Calculated properties

| formula | space group | case | method | remark | result |
|---|---|---|---|---|---|
| the gas-phase reaction ZrCpCl3 → ZrCpCl2 + Cl | - | - | r²SCAN+rVV10//PBE0-D3(BJ) | not checked against measurements | enthalpy of reaction at 298 K 463.9 kJ/mol |
| AlZr | Cmcm, No. 63 | jump of one host Al atom into a neighboring Al vacancy, jump distance 4.27 Å, fractional displacement (0, 0, 1) | DFT (PBEsol) | not checked against measurements; not relaxed in its magnetic state; another atom leaves its site on the way | forward hop barrier 4.69 eV |
| TiSi | Pnma | randomly placed Ti vacancies, 3.1 per 100 lattice sites, or 6% of the Ti sites | r²SCAN on PBEsol geometries | - | DOS at EF 0.45 states/(eV atom) |
| amorphous indium gallium zinc oxide with an atomic ratio of In:Ga:Zn = 10:1:1 | - | O atom (neighbours In at 2.09 Å (which has 5 O), In at 2.13 Å (4 O), Zn at 2.17 Å (4 O), In at 2.39 Å (5 O); 1.39 Å from the defect) at an O vacancy (charge +2; the missing O was bonded to 4 In; nearest metals In at 2.1 Å, In at 2.4 Å, In at 2.6 Å, In at 2.6 Å and Zn at 3.4 Å), spectrum broadened by 1 eV, photon energies calibrated using the experimental ZnO peak | LAK with a full core hole on r²SCAN geometries | not checked against measurements; a learned potential made the glass | maximum cross-section σ_max of the 1st of 3 O K-edge absorption peaks 1.27 Mb; peak absorption cross section at the oxygen K edge (2nd peak out of 3) 0.63 Mb; O K-edge NEXAFS cross section at the 3rd of 3 maxima 0.35 Mb |
| aqueous cleavage of the Si-O bond of Si(OH)-O at a bridgehead of the cage Si(OSiH2O)3SiH (a cluster model of SiO2) by F⁻ | - | 3 added explicit waters, c(etchant) = 1 mol/L, along the associative path | PBE0-D3(BJ)/SMD//B3LYP-D4 | this method missed its lab check; the change with temperature is unreliable | base-10 logarithm of the per-bond Eyring rate in s⁻¹ at 80 °C and an etchant concentration of 1 mol L⁻¹ 2.2 |
| gas-phase reaction Si(CH3)3(NHSi(CH3)3) + C6H5OH → Si(CH3)3(OC6H5) + Si(CH3)3(NH2) | - | second reactant: a molecular model of a phenolic hydroxyl; surface modeled: an oxidised carbon mask, or a resist | PBE0-D3(BJ)//ωB97X-D3(BJ) | not checked against measurements; part of the path wasn't followed, so the barrier may be higher | H(TS) − H(separated reactants) at 298 K on the singlet (S = 0) surface 73.0 kJ/mol |
| cerium-doped ZrO₂ in the polar Pca2_1 phase, Ce on 6.25% of cation sites | - | (111) film with εxx = εyy = -1% in the film plane, one quasirandom Zr₃₀Ce₂O₆₄ supercell, monodomain, index 1 for the long axis, index 3 for the polarization direction relative to fluorite | r²SCAN+rVV10 | not checked against measurements | piezoelectric stress constant e33 -1.94 C/m²; piezoelectric stress constant e31 -1.41 C/m²; piezoelectric stress constant e32 -1.93 C/m²; piezoelectric stress constant e15 -0.16 C/m²; piezoelectric stress constant e24 0.75 C/m² |
| short-circuited TaC(111)/Pca2_1-ZrO₂(001)/TaC(111) heterostructure with each electrode terminated by its C plane | - | 8-cation-layer single-domain film, rock-salt TaC electrodes strained to match it, atomically abrupt interfaces, polarization relative to the cubic fluorite phase, layers counted from the interface at the tail of the polarization vector | r²SCAN+rVV10 | not checked against measurements; an electrode reconstructed | local density of states at the Fermi energy in cation plane 1 0.034 per eV per cation; local density of states at the Fermi energy in cation plane 2 0.0014 per eV per cation; local density of states at the Fermi energy in cation plane 3 8.8e-05 per eV per cation; local density of states at the Fermi energy in cation plane 4 7.9e-06 per eV per cation; local density of states at the Fermi energy in cation plane 5 1.3e-05 per eV per cation; local density of states at the Fermi energy in cation plane 6 0.00020 per eV per cation |
| amorphous Al₂O₃ film on amorphous InGa₃Zn₂O₈ | - | O atom (bonded to 1 Al at 1.81 Å, 1 Ga at 1.89 Å and 1 Zn at 1.95 Å; 3.0 Å from the defect's centre; 0.2 Å into the amorphous InGa3Zn2O8 from the interface) at interstitial H (charge +1; 0.7 Å into the amorphous InGa3Zn2O8 from the interface) in a stack | r²SCAN ΔSCF on HSE06 geometries | atoms' shifts narrowly missed their lab check; one small model of the interface; includes a wider rearrangement of the stack | oxygen 1s binding energy minus its average over the interior of the amorphous InGa₃Zn₂O₈ lacking the defect 1.00 eV |
| clean Mo(110) | - | Br atom (bonded to Hf, and to 3 Mo of the surface; one of 2 alike) of intact adsorbed HfBr4, coverage 0.89 × 10¹⁴ cm⁻² | PBEsol ΔSCF on r²SCAN+rVV10 geometries | its lab check passed, but had no case like this; partly dissociated, with a bond stretched by over 18% | Br 3d5/2 core-level binding energy relative to EF (calibrated against one experimental peak) 69.97 eV |
| the reaction Ru(EtCp)2(g) + 1/3 CH3CH(CH3)OH(g) → Ru(s) + 1/3 CH3C(CH3)O(g) + 14/3 CH3CCH(g) | - | - | CCSD(T) with measured sublimation enthalpies | - | heat of reaction at 298 K (ΔH) 8.21 eV |
| alpha-SnO | P4/nmm, No. 129 | interstitial N, using elemental reference phases for the atomic chemical potentials | rev-vdW-DF2 with HSE06 band edges | an unsure finite-size correction; a lower state may be missing; not checked against measurements | defect formation enthalpy with the Fermi energy at midgap 2.00 eV; favoured charge state with the Fermi energy at the middle of the band gap -1 e |
| baddeleyite-type HfO₂ | - | Rh incorporated on the Hf sublattice, μ_tot(q = +1) = 2 μB, μ_tot(q = 0) = 1 μB | r²SCAN + one-dimensional multiphonon theory with HSE06 coupling | the spin is unsure; the host also self-traps holes; such values missed their lab check badly, and real capture can be far faster | hole-capture cross section of the 0 charge state at 300 K, direct multiphonon process 3.6e-16 cm² |
| gaseous Si(iBu)(OMe)3 | - | - | PBE0-D3(BJ) | - | molecular dipole moment 1.15 D; ε_HOMO -7.81 eV; theoretical HOMO–LUMO gap 7.62 eV; zero point energy 659.4 kJ/mol; standard molar entropy S°_m(298 K) 534 J/(mol K); harmonic wavenumber of the most intense infrared absorption 1146 cm-1 |
| La–Y co-doped polar o-phase Hf₀.₅Zr₀.₅O₂ (Pca2_1) with La on 6.25% and Y on 6.25% of cation sites, compensated by vacancies on 3.12% of O sites | - | 0 GPa, Hf₁₄Zr₁₄La₂Y₂O₆₂ quasirandom supercell, single configuration | DFT (r2SCAN) | not checked against measurements | a-axis lattice constant 5.290 angstrom; b-axis length 5.108 angstrom; c-axis lattice parameter 5.163 angstrom |
| amorphous indium gallium zinc oxide with an atomic ratio of In:Ga:Zn = 2:1:1 | - | O atom (bonded to 4 In at 2.10 to 2.30 Å), quenched, defect-free, sample ID 7 | LAK on r²SCAN geometries | such values missed their lab check; a learned potential made the glass | electric quadrupole coupling constant C_Q of the O-17 nucleus -2.29 MHz |
| fluorite CaF₂ | - | pair made of O incorporated on the F sublattice and interstitial H, most stable geometry for each charge state | hybrid DFT (HSE06) | not checked against measurements | relaxation volume (charge state +1, electron reservoir at the VBM) 7.8 Å³; ΔV_rel (q = +1, EF = EC) 20.0 Å³ |
| interstitial H near the interface of Al2O3 on Al0.25Ga0.75N(0001) | - | 3.8 Å into the amorphous Al2O3 from interface 1, the Ga face, (0001), of Al0.25Ga0.75N against Al2O3, bonded to 1 O at charge +1, bonded to 2 Al at charge -1 | hybrid DFT (HSE06) | one site in one model | total spin magnetic moment (q = -1) 0.00 Bohr magnetons; H–Al bond length, the shortest bond of the H atom, in charge state -1 1.599 angstrom; net atomic charge on the H atom from IAO population analysis, charge state -1 -0.28 e |
| B3 AlSb | - | interstitial Si | r²SCAN+rVV10 with HSE06 band edges | a lower state may be missing; such peaks were too low in GaN | emission peak energy for radiative electron capture in charge state +2 0.78 eV |
| alpha-quartz SiO₂ | - | pair made of Al incorporated on the Si sublattice and Ga incorporated on the Si sublattice, charge -1, C1 symmetry, atom: the defect's Al, with 4 O as neighbours | PBEsol at r²SCAN's lattice | - | highest local vibrational mode (LVM) frequency with only this atom allowed to move 573 cm-1 |
| an O vacancy in amorphous In-Ga oxide (In:Ga = 1:1) | - | mean over samples | r²SCAN + transition-state theory | a learned potential made the glass; not checked against measurements | diffusion activation energy of the defect (charge state +2, 100–400 °C) 1.35 eV |
| Mo₂Hf | P6₃/mmc, No. 194 | r²SCAN geometry | LAK + Boltzmann transport with a constant relaxation time | the same calculation in r2SCAN missed its lab check on Hall coefficients for a constant mean free path | ordinary RH at 295 K (H ∥ a, low-field limit, negative if electron-like) -0.902 ×10⁻¹⁰ m³/C; low-field ordinary Hall coeff. (295 K, B ∥ c, n-type negative) 5.27 ×10⁻¹⁰ m³/C; orientationally averaged weak-field ordinary Hall coefficient at 295 K 1.16 ×10⁻¹⁰ m³/C |
| SiH transfer from adsorbed cyclo[CH(SiH)CHCHCHCH] to the Si-terminated PtSi(011) surface (indexed with b < a < c) to leave adsorbed Cp | - | - | harmonic transition-state theory on r²SCAN+rVV10//rev-vdW-DF2 | the same calculation in rev-vdW-DF2 missed its lab check on barriers | decadic logarithm of the forward rate coefficient in s⁻¹ at 200 °C 4.2; decadic logarithm of the forward rate coefficient in s⁻¹ at 300 °C 5.9; decadic logarithm of the forward rate coefficient in s⁻¹ at 400 °C 7.1; log10(k_rev/s⁻¹) at 300 °C, per site at unit coverages 8.8 |
| an adatom of H on free-standing monolayer 2H-WSe2 | - | - | dielectric-dependent range-separated hybrid r²SCAN | the same atoms are lower as another defect; such values missed their lab check | (+1/0) thermodynamic transition level above the valence band edge 1.15 eV; (+1/0) thermodynamic transition level below the conduction band edge 1.43 eV; vacuum-aligned ε(+1/0) -4.62 eV; (0/-1) thermodynamic transition level above the valence band edge 1.98 eV; (0/-1) thermodynamic transition level below the conduction band edge 0.60 eV; vacuum-aligned ε(0/-1) -3.79 eV |
| Au_2 cluster adsorbed on Ag(111) | - | lowest-energy geometry found, no chemical reaction with the support | r²SCAN+rVV10 | this method missed its lab check | energy released per atom when isolated adatoms aggregate into the cluster (positive if exothermic) 0.07 eV; adatom detachment energy (one atom, final state an isolated adatom) 0.14 eV; formation energy per atom relative to the bulk metal 0.65 eV; Eb/n relative to isolated gas-phase atoms (positive = bound) 3.17 eV |
| amorphous In-Ga-Zn oxide (In:Ga:Zn = 1:1:4) | - | O atom (bonded to 1 In and 3 Zn; 3.41 Å from the defect) at an O vacancy (charge 0; the missing O was bonded to 4 Zn; nearest metals Zn at 1.7 Å, Zn at 1.9 Å, Zn at 1.9 Å, Zn at 3.0 Å and In at 3.4 Å) | DFT (r2SCAN) | not checked against measurements; a learned potential made the glass; with the core hole its sign may differ | initial-state O 1s core-level binding energy shift relative to the O average in the defect-free film -0.04 eV; initial-state ΔBE(O 1s) vs. the same atom without the defect -0.18 eV |
| single Si vacancy in the near-interface region of Si₃N₄ on (001)-oriented Si | - | 1.1 Å into the Si from interface 2, at a site bonded to 2 N + 2 Si | TASK | one site in one model; includes a wider rearrangement of the stack; not converged with the cell's size; the same calculation in HSE06 missed its lab check | disproportionation energy U_eff for 2 D^q → D^(q+1) + D^(q−1), q = +1 -2.31 eV; disproportionation energy U_eff for 2 D^q → D^(q+1) + D^(q−1), q = 0 0.94 eV |
| S substituting for Co at the coincidence interface of Si-terminated CoSi2(111) with N-terminated WC-type TaN(0001) | - | substituting for Co 1.9 Å from the interface plane, one solute atom per 0.86 nm², matched at 7:12 surface cells, rotated by 10.9°, TaN strained by -2.2% and -2.2% | DFT (r2SCAN) | not checked against measurements; an idealized interface, with no sites tried inside the TaN; a lower structure may exist; the clean interface may be only metastable | segregation energy E_seg (zero: solute substituting in bulk CoSi₂, negative: bound) -1.07 eV |
| Ti5Si3 | P63/mcm | Mo migration by the vacancy mechanism, on Ti's site, paired with a vacancy of Ti | RPBE on r²SCAN geometries | not checked against measurements; a lower path may be missing; activation energies built on it missed their lab check | activation energy for migration in the [001] direction 2.90 eV; Em (3D), upper bound 3.91 eV; peak energy of the highest impurity–vacancy exchange step, measured from the most strongly bound impurity–vacancy pair 2.65 eV |
| clean Cu(111) | - | inhibitor layer of imidazole (bound by imidazole → C3H3N2* + ½ H2), 1.48 nm² periodic slab model | RPBE//r²SCAN+rVV10 | r2SCAN+rVV10 missed its lab check on layers' densities and losses | reaction energy per molecule for raising the grafting density from 4 to 4.7 nm⁻² 0.76 eV; reaction energy per molecule for raising the grafting density from 4.7 to 5.4 nm⁻² 1.67 eV; reaction energy per molecule for raising the grafting density from 5.4 to 6.1 nm⁻² 1.72 eV; reaction energy per molecule for raising the grafting density from 6.1 to 6.7 nm⁻² 3.77 eV |
| surface decomposition of SiHI₃* to SiI₃* + H* on the Si termination of NiSi₂(111) | - | - | optB88-vdW//rev-vdW-DF2 | not checked against measurements | reaction energy with each species adsorbed separately -0.96 eV |
| amorphous gallium-zinc oxide (1:1 Ga:Zn) | - | Ga atom (bonded to 4 O and 1 H; to 4 O without the defect; 1.73 Å from the defect) at an O vacancy holding two H (charge 0; as two H on metals; the missing O was bonded to 2 Ga and 1 Zn; nearest metals Ga at 1.8 Å, Zn at 1.9 Å, Ga at 2.2 Å, Zn at 3.2 Å and Ga at 3.2 Å) | LAK on r²SCAN geometries | such values missed their lab check; a learned potential made the glass | C_Q(⁷¹Ga) 9.9 MHz |